DFT results

At the PBEsol level, NiPt in No. 187 (remark: doubtful) shows an average band velocity magnitude at E_F of 2.448 10⁵ m/s.
At the PBEsol level, WC (tungsten monocarbide) in No. 225 (remark: doubtful) shows an average band velocity magnitude at E_F of 7.515 10⁵ m/s.
According to r²SCAN+rVV10, Cu3In in P-3m1 has an average band velocity magnitude at E_F of 8.827 10⁵ m/s.
At the PBE level, ZrN in P63/mmc (remark: doubtful) shows an average band velocity magnitude at E_F of 5.677 10⁵ m/s.
At the PBEsol level, FeIr₂Ni in No. 187 shows an average band velocity magnitude at E_F of 3.261 10⁵ m/s, a spin polarization ratio near the Fermi energy of 33.06 %, a maximum site-projected spin moment of 1.695 μ_B, an intraband plasma frequency ω_p (isotropic average) of 6.054 eV, an intraband plasma energy for polarisation parallel to the basal plane of 6.571 eV and an ω_p ∥ c of 4.856 eV.
According to PBE+D3(BJ), ZnGeN₂ (zinc germanium dinitride) in No. 187 (at 3 GPa) has an average band velocity magnitude at E_F of 3.382 10⁵ m/s.
According to TPSS, rock-salt argentous fluoride (+2.4% strain along the [001] axis, no transverse cell relaxation) has an average band velocity magnitude at E_F of 2.212 10⁵ m/s.
According to WC+SOC, L10 NiCu in No. 123 has an average band velocity magnitude at E_F of 2.521 10⁵ m/s.
According to r2SCAN, PtCoO₂ in No. 166 (uniaxially strained by +3% along [0001]) has an average band velocity magnitude at E_F of 5.949 10⁵ m/s.
At the PBE level, β-cobalt monoaluminide (at 6 GPa) (remark: doubtful) shows an average band velocity magnitude at E_F of 3.043 10⁵ m/s.
At the AM05 level, CsCl-type LiAg in No. 221 (remark: doubtful) shows an average band velocity magnitude at E_F of 8.894 10⁵ m/s.
At the PBEsol level, FeCo3 in Cmmm (-1.2% biaxial strain in the (001) plane) shows an average band velocity magnitude at E_F of 3.095 10⁵ m/s, a maximum site-projected spin moment of 2.469 μ_B, a ΔE vs. the undeformed cell of 4.447 meV/atom and a mean in-plane normal stress in the tension-positive convention of -5.593 GPa.